Compound	Space group	System	Functional	Remark	Result
bare α-Al2O3(0001)	-	reaction AlCl3(PEt3)* + PEt3(g) → AlCl3(PEt3)2* at a top Al atom (originally bonded to 3 O), 1.37 nm² cell	HSE06-D3(BJ)//r2SCAN+rVV10	not checked against measurements; a state may be metastable; crowded by its periodic images	energy change on ligand uptake -0.82 eV
reconstructed bare monoclinic HfO2(001) with O then replaced by 2 F at 0.9 per nm²	-	recoil ejection of Hf from the surface, kick along the outward normal to the Hf atom, which has 5 Hf-O and 1 Hf-F bonds to the surface and lies 1.20 Å below the highest atom, 1.06 nm² cell at 0 K, one trajectory after a recoil of 18.36 eV, the departing fragment being the kicked atoms with any ligands that hung on them, less any that have broken away	r2SCAN molecular dynamics	-	kinetic energy of the departing fragment along the surface normal at t = 115.26 fs 2.73 eV; kinetic energy of the departing fragment along the surface normal at t = 145.26 fs 2.29 eV; kinetic energy of the departing fragment along the surface normal at t = 180.13 fs 1.48 eV; kinetic energy of the departing fragment along the surface normal at t = 219.9 fs 1.40 eV
tantalum aluminum carbide Ta2AlC	P6_3/mmc, hexagonal	vacancy-mediated migration of Pd, substitutional on the Al site, paired with V_Al	PBEsol on r2SCAN geometries	not checked against measurements; activation energies built on it missed their lab check	in-plane migration barrier, (001) plane 0.70 eV; E_saddle,max (solute hops) − E_min (solute–vacancy pair) 0.70 eV
(101)-oriented α-cristobalite SiO2 with 4.9 single surface silanol groups per square nanometer	-	etch step (*NH)SiF2(CH3) + HF(g) + NH3(g) → *NH2 + NH3(g) + SiF3(CH3)(g) (HF breaking the last Si-N back bond, with NH3 as the proton's relay), in-plane cell area of 1.63 nm²	RPBE//r2SCAN+rVV10	not checked against measurements	reaction energy from separated reactants to separated products -0.82 eV; reaction energy from separated reactants to separated products at the most favorable site found -0.89 eV; reaction energy from separated reactants to adsorbed products -0.62 eV
reduced-density amorphous InGaZnO4 (ρ = 5.24 g cm⁻³)	-	metal atom (of those within 4 Å) whose 1s level changes most at interstitial H (charge +1)	HSE06 ΔSCF on r2SCAN geometries	not checked against measurements; a learned potential made the glass; some sites aren't minima in HSE06; some sites include a lasting rearrangement of the glass	site-to-site variation (1σ) in the Ga 2p core-level shift across the 13 sites where the atom in question is Ga 0.23 eV
W(C2H4)Cl5 adsorbate on W(110)	-	-	RPBE//rev-vdW-DF2	the same calculation in rev-vdW-DF2 missed its lab check; some starts fell apart, so it may be short-lived	energy of formation from W(s), CH4(g), HCl(g) and H2(g) 0.07 eV
ScCp3 adsorbed on Al/Sc-terminated Al3Sc(111) precovered with 2.5 (Cp) per nm²	-	A = 2.03 nm²	RPBE//rev-vdW-DF2	the same calculation in rev-vdW-DF2 missed its lab check on clean surfaces; the surface itself rearranges; an adsorbed state may be short-lived	ΔE_ads (negative for stable adsorption) 0.69 eV; weakening of adsorption relative to the clean surface (positive if weaker) 0.91 eV
Ir(111), with a quarter layer of O in fcc hollows (2×2)	-	surface Ir atom (bonded to 9 Ir, and to 2 C of the adsorbate; 1.0 Å below the adsorbate-free surface's top heavy atom) beside intact adsorbed CpH, coverage 0.98 per nm²	RPBE ΔSCF on r2SCAN+rVV10 geometries	its lab check passed, but had no case like this; a bond of the surface opens	Ir 4f7/2 BE (vs. E_F, one-point calibration to experiment) 60.50 eV; Ir 4f7/2 chemical shift referenced to the substrate's own Ir 4f7/2 line -0.31 eV
silver at the coincidence-lattice interface of ruthenium (0001) with the nitrogen-terminated (111) face of TiN	-	A = 1.01 nm² per solute, coincidence lattice of 16:13 surface meshes, azimuthal rotation 13.9°, TiN strained by 0.3% and 0.3%	RPBE	not checked against measurements; an idealized interface, with no sites tried inside the TiN	minimum segregation energy over all sites, relative to a substitutional site in bulk Ru (negative if bound) -0.81 eV
gas-phase oxidative addition of H2O to MoI4 to form MoH(OH)I4	-	-	PW6B95-D3(BJ)//ωB97X-D3(BJ)	the same calculation in ωB97M-V missed its lab check on transition metals' reaction enthalpies	molar reaction enthalpy Δ_rH at T = 298 K 102.0 kJ/mol
zinc-blende ZnS	F-43m	vacancy of S, net spin 0 μB at charge 0 and 1 μB at charge -1	DFT-HSE06	-	generalized coordinate change ΔQ, charge states 0/-1 5.73 amu^½ Å; largest atom displacement on changing charge state, 0/-1 0.30 angstrom
amorphous In-Ga oxide (In:Ga = 1:5)	-	O atom (neighbours Ga at 1.89 Å (which has 4 O), Ga at 1.95 Å (5 O), Ga at 2.13 Å (5 O), In at 2.64 Å (6 O); 1.8 Å from the defect) at an O vacancy (charge +2; the missing O was bonded to 3 Ga; nearest metals Ga at 1.9 Å, Ga at 1.9 Å, Ga at 2.0 Å, Ga at 3.5 Å and Ga at 3.6 Å), 1 eV broadening, energy scale calibrated to ZnO's measured peak	r2SCAN with half a core hole	not checked against measurements; a learned potential made the glass	O K-edge absorption intensity at the top of peak 1 of 3 (as a cross section) 1.67 Mb; oxygen K-edge photoabsorption cross section at peak 2 of 3 1.00 Mb; absolute height of the 3rd of 3 oxygen K-edge absorption peaks 0.69 Mb
homogeneous gas reaction RhH(CO)4 + SiF2 → Rh(SiHF2)(CO)4 (bond insertion)	-	-	CCSD(T)//ωB97X-D3(BJ)	the same calculation in ωB97M-V missed its lab check on transition metals' reaction enthalpies	molar reaction enthalpy Δ_rH at T = 298 K -187.1 kJ/mol
magnesium-doped SiGe (F-43m) with a dopant concentration of 7.3×10²⁰ atoms/cm³ (3.12% of the germanium replaced)	-	ordered alloy, periodically repeated neutral dopants, lattice constants fixed at the undoped r2SCAN values, no SOC	TASK on r2SCAN geometries	not checked against measurements; its carriers are neither clearly free nor bound; the valence band edge is ill-defined	calculated minority-spin in-gap impurity band centroid above the valence band edge 0.11 eV; calculated lower edge of the spin-down (minority) in-gap impurity band relative to E_V -0.03 eV; calculated energy from the top of the valence band to the top of the minority-spin impurity band within the bandgap 0.39 eV; band filling of the minority-spin impurity states in the gap 23 %; proportion of the impurity-induced minority-spin gap states residing on magnesium 4 %; weight on the first coordination shell of Mg of the minority-spin impurity band (IB) within the bandgap 29 %
initial complex formed between Nb(CH3O)Cl4 and CH3OH in the gas phase before protolytic cleavage to Nb(CH3O)2Cl3 and HCl	-	singlet spin state	ωB97X-D3(BJ)	-	H–Cl distance (bond formed in the reaction) 2.45 angstrom; MBO(H–Cl) for the bond formed during the reaction 0.03
the aqueous conversion of [WO3(C3H4O3)]²⁻ (trigonal bipyramidal, singlet, ligand bound by 1 alcohol O and 1 carboxyl O) to [WO2(C3H4O3)(OH)2]²⁻ (octahedral, singlet, ligand bound by 1 alcohol O and 1 carboxyl O)	-	balanced by liquid water; ligand, in any protonation state: L-lactate	ωB97M-V/SMD//B3LYP-D4 with 12 explicit outer waters and a learned potential's vibrations	not checked against measurements; unsure by about 10 kJ/mol	ΔG⦵ at 25 °C 10.0 kJ/mol